With GGA-PBEsol, we obtain for YTi2Co2 intermetallic (I4/mmm) a C33 of 178.5 GPa, a C44 of 38.46 GPa, a ν_H of 0.360, a speed of sound (longitudinal, polycrystalline) of 5.491 km/s, a transverse elastic wave velocity in the polycrystal of 2.570 km/s and a Θ_D (elastic) of 339.6 K. With r²SCAN+rVV10, we obtain for a neutral Ni vacancy in NiAu2In (P4/mmm) (32-atom cell, from the pure elements) an E_f of 0.03 eV. Calculations on ScPoBr (Pmmn) with r²SCAN+D3(BJ)-ATM yield a conduction-band effective mass of 1.01 mₑ. Calculations on a (100) film of Ta3WMo2 (about 9 Å thick (on the ordered crystal's own axes)) with TM yield an electronic DOS in a window of about ±0.2 eV centered on the Fermi energy of 0.850 states/eV per atom. With MS1, we obtain for a neutral H interstitial in Hf2V2C3N (Pmmm) (32-atom cell, from the pure elements) (remark: doubtful: it includes the strain energy of another functional's geometry) an E_f of 1.55 eV. With r²SCAN, we obtain for the (11-20) face of Ru2Co intermetallic (P-6m2) (4.0 Å thick) a net magnetic moment μ of 1.12 μB per atom. With HSE, we obtain for Ag7Sn3 (C2/m) an atomic volume of 19.7 Å³/atom. Calculations on Ni12AgSn3 intermetallic (P4/mmm) with PBEsol+DMFT yield a largest screened d-shell local moment in the paramagnetic phase of 0.334 μ_B and a largest instantaneous d-shell moment m_inst of 1.024 μ_B.